Within DFT (PBEsol), the perovskite modification of GdScO3 ((001) film at +3% biaxial strain, space group Cc, pseudocubic axes a ≤ b, single domain at 0 K and fixed strain) (remark: not checked against measurements) is found to have a mean static permittivity of 20.4, a static permittivity normal to the film of 18.7, a static permittivity along a of 21.2, a static permittivity along b of 21.3 and a static permittivity along c of 18.7.
Within PBE0-D3(BJ), gaseous GeH3Et is found to have a Ge-H distance (centre to ligand) of 1.532 Å, a Ge-C distance (centre to ligand) of 1.953 Å, an intrinsic atomic orbital charge on the central Ge of 0.49 e and a Bader charge on the central Ge of 1.41 e.
Within ωB97M-V//ωB97X-D3(BJ), the gas-phase dissociation ClO2F⁺ (in loosely held pieces) → ClOF⁺ + O (remark: not checked against measurements) is found to have a dissociation energy at 0 K of 1.13 eV.
gaseous RuMeCl3 (name: trichloro(methyl)ruthenium) was studied in ωB97M-V//ωB97X-D3(BJ) (remark: a ground state's spin is unsure), where its ground-state spin multiplicity equals 1.
Within DFT (r2SCAN), Ag on Hf's site in monoclinic HfO2 (P21/c) (net spin 1 μB at charge -2 and 0 μB at charge -3) (remark: such barriers missed their lab check, and real ones can be far lower) is found to have a classical capture barrier from the configuration-coordinate curves (electron capture at charge -2) of 0.33 eV and a Marcus capture barrier (electron capture at charge -2) of 0.33 eV.
Ta replacing In in cubic InP (F-43m) (neutral, 2 unpaired electrons, 1e20 defects/cm³) was studied in PBEsol (partly with r²SCAN force constants) + T-matrix and Boltzmann transport (remark: the same calculation in r2SCAN missed its lab check; leaves out scattering by the defect's spin or reorientation; from a small supercell, whose images affect the defect strongly), where its mean phonon-defect scattering rate from the mass change alone (0.5 THz) equals 0.022 ns⁻¹, its mean phonon-defect scattering rate from the mass change alone (1 THz) equals 0.73 ns⁻¹, its mean phonon-defect scattering rate from the mass change alone (1.5 THz) equals 19 ns⁻¹, its mean phonon-defect scattering rate from the mass change alone (2 THz) equals 13 ns⁻¹ and its mean phonon-defect scattering rate from the mass change alone (3 THz) equals 1.6 ns⁻¹.
Within LAK + defect scattering theory, Cu on Al's site in Al3Nb (I4/mmm) (the 4d Al site, D022 structure) (remark: not checked against measurements; only the initial slope, as a whole at.% may add far less) is found to have a residual resistivity in the dilute limit (averaged over directions) of 89.2 μΩ cm per at.%.
Within scalar-relativistic r²SCAN, the rubidium–palladium neutral-atom pair in isolation (lowest electronic state found, classical scattering by the repulsive part of the potential, by centre-of-mass energy) (remark: not checked against measurements) is found to have a momentum-transfer cross section (at 100 eV) of 4.64 Å², a momentum-transfer cross section (at 300 eV) of 3.03 Å², a momentum-transfer cross section (at 1000 eV) of 1.72 Å² and a momentum-transfer cross section (at 3000 eV) of 0.898 Å².